Computed values

When the point defect V_Y (q = 0) in scheelite LiYF4 (24-atom simulation cell) is calculated with DFT (r2SCAN), the net spin moment of the cell is 3 μB and the largest spin moment on one atom is 0.493 μB.
We ran DFT (r2SCAN) on Hg substituting for Ga (site 2 of 2) in In3Ga2As4Sb [R3m] (1 in 8) (remark: doubtful: the moment doesn't fit the electron count, so bands are partly filled on this k-mesh) and found that its net spin moment of the cell is 0.625 μB and its largest spin moment on one atom is 0.062 μB.
We ran rVV10 on the point defect Zn_Se (site 2 of 2) in 3R-InSe (substitution level 1/14) (remark: doubtful) and found that its net spin moment of the cell is 0.168 μB and its largest spin moment on one atom is 0.011 μB.
When the point defect V_Mo (q = 0) (next to 6 S) in a sheet of Mo3S5Te (27-atom simulation cell) is calculated with DFT (PBEsol) (remark: doubtful: the moment doesn't fit the electron count, so bands are partly filled on this k-mesh), the net spin moment of the cell is 1.5 μB and the largest spin moment on one atom is 0.211 μB.